DFT results

DFT-PBEsol predicts that the nonpolar orthorhombic Pbcn polymorph of Hf0.5Zr0.5O2 in which Al occupies 3.12% of the metal positions and H occupies 1.56% of the anion positions (stress-free, one quasi-random Zr16Hf15AlO63H cell) (remark: not checked against measurements) has a calculated bandgap energy (counting any defect levels) of 4.25 eV.
harmonic transition-state theory on rev-vdW-DF2 predicts that SiH3N(CH3)2* → SiH2N(CH3)2* + H* on Br-precovered, Si-terminated TaSi2(10-12) (7.9 Br/nm²) (1.53 nm² cell) (remark: this method missed its lab check on clean surfaces' barriers; the surface itself rearranges; an adsorbed state may be short-lived; it may split as it lands; the layer has a lower arrangement that the search missed; the layer rearranges into a higher form than its reference, and a lower one may exist; may include a further rebuilding of the surface; may be too fast, as any rise to the separated fragments isn't counted) has a log₁₀ of the forward rate constant kf (s⁻¹) at 200 °C of -2.2, a log₁₀ of the forward rate constant kf (s⁻¹) at 300 °C of 0.0 and a log₁₀ of the forward rate constant kf (s⁻¹) at 400 °C of 1.6.
DFT-r2SCAN predicts that an O atom (neighbours Ga at 1.90 Å (which has 4 O), In at 2.06 Å (4 O), In at 2.16 Å (5 O); 2.0 Å from the defect) at an O vacancy holding one H (charge -1; as H on metal; the missing O was bonded to 3 In and 1 Ga; nearest metals In at 1.9 Å, Ga at 2.1 Å, In at 2.1 Å, In at 2.6 Å and In at 3.3 Å) in a-InGaO (In:Ga = 2:1) (remark: such values missed their lab check; a learned potential made the glass; the structure isn't a minimum in HSE06; it may ionize in a larger cell; metals trap two of the electrons, and in HSE06 such forms are almost never as stable as charge +1; the sign means little, as η is near 1) has a C_Q(¹⁷O) of -5.02 MHz and an asymmetry parameter η of the electric field gradient tensor of 0.90.
TASK on r²SCAN geometries predicts that Ge (Fd-3m) substitutionally doped with 1.4×10²¹ cm⁻³ Zn (3.12 at.%) (periodic array of neutral dopants, at the undoped r2SCAN lattice, no spin-orbit coupling, conduction band edge taken at L) (remark: not checked against measurements) has a ratio of free-hole concentration to dopant concentration of 2.
RPBE//rev-vdW-DF2 gives the reaction 5 Ti(CH3CH(CH3)O)4(g) + 9 SiH2Cl2(g) → Ti5Si3(s) + 6 SiHCl3(g) + 20 CH3C(CH3)O(g) + 16 H2(g) (remark: this method missed its lab check, putting depositions too far uphill) an electronic energy of reaction of 23.72 eV, a reaction free energy ΔG(T = 200 °C, pi = 1 bar for each gas) of 0.19 eV, a reaction free energy ΔG(T = 300 °C, pi = 1 bar for each gas) of -3.93 eV and a reaction free energy ΔG(T = 400 °C, pi = 1 bar for each gas) of -8.06 eV.
RPBE//rev-vdW-DF2 gives the reaction Cu(hfac)(cod)* → Cu(cyclo[CH2CH2CHCHCH2CHCHCH])(hfac)* + H* on Al-terminated θ-CuAl2(001) precovered with 3.8 CH3 per nm² (1.83 nm² cell, cod: 1,5-cyclooctadiene, hfac: hexafluoroacetylacetonate) (remark: the surface itself rearranges; the search may have missed a lower arrangement of the layer) a transition-state energy relative to the gas-phase reactant of 1.47 eV.
RPBE//rev-vdW-DF2 predicts that the splitting of adsorbed H2 into 2 adsorbed hydrogen atoms on the rhodium (211) surface carrying 2.2 cyclopentadienyl groups per square nanometer (1.78 nm² cell) (remark: the layer rearranges into a higher form than its reference, and a lower one may exist) has a reverse reaction barrier with respect to separately adsorbed products of 1.50 eV and a transition-state energy relative to the gas-phase reactant of 0.88 eV.
DFT-r2SCAN gives a substitutional nickel impurity at the Σ5 (210)[001] symmetric tilt grain boundary in face-centered cubic copper (one Ni atom per 0.14 nm² of boundary, pulled along its normal at 0 K with the lateral lattice held, 30-site bicrystal 3.6 Å across at its narrowest with boundaries 12 Å apart, strain counted from the clean bicrystal's length) (remark: the boundary hardly binds this guest, so it's unlikely to reach this coverage) a length of the most elongated Cu–Cu bond at the maximum stress of 3.26 Å, a largest free-volume sphere radius at peak stress, measured to the nearest nucleus of 2.3 Å and a largest lateral slip between neighbouring atoms at the highest stress of 0.1 Å.
harmonic transition-state theory on RPBE//rev-vdW-DF2 predicts that Ru(CO)5(ads) → Ru(CO)4(ads) + CO(ads) on O-covered Ru(0001), initial O coverage 10.1 atoms nm⁻² (1.59 nm² cell) (remark: may be too fast, as any rise to the separated fragments isn't counted) has a base-10 logarithm of the reaction probability per incident gas molecule at 300 °C, if not blocked by the layer of -7.9.
HSE06 ΔSCF on r²SCAN+rVV10 geometries predicts that a surface C atom (bonded to 3 C, and to Si of the adsorbate; 0.2 Å above the adsorbate-free surface's top heavy atom) beside reacted SiMe3Cl (split into C2H6ClSi (on C) and CH3 (on C)) on symmetrically dimerized bare diamond(100)(2×1) surface (coverage 0.99 per nm²) (remark: its lab check passed, but had no case like this; other products may be lower) has a C 1s binding energy (referenced to the vacuum level of the adsorbate-free surface, calibrated to one measured line) of 290.33 eV and a C 1s CLS relative to the substrate component of -0.67 eV.
rev-vdW-DF2 gives AlCl3* → AlCl2* + Cl* on F-precovered, Al-terminated Al3Ti(110) (15.0 F/nm²) (1.4 nm² cell) (remark: this method missed its lab check on clean surfaces' barriers; the surface itself rearranges; the layer rearranges into a lower form than its reference; an adsorbed state may be short-lived; the saddle has no imaginary mode on a rigid slab; counts from the reactant's rearranged layer; may include a further rebuilding of the surface) a transition-state energy relative to the adsorbed reactant of 0.59 eV.
DFT-PBEsol predicts that Cu replacing Si at the NiSi2(111)/TiN(111) coincidence interface (Si-terminated NiSi2, Ti-terminated TiN) (one solute atom per 0.88 nm², matched at 7:12 surface cells, rotated by 10.9°, TiN strained by -2.8% and -2.8%) (remark: not checked against measurements; an idealized interface, with no sites tried inside the TiN) has an E_seg,min (from a substitutional site in bulk NiSi2, negative if bound) of 0.38 eV.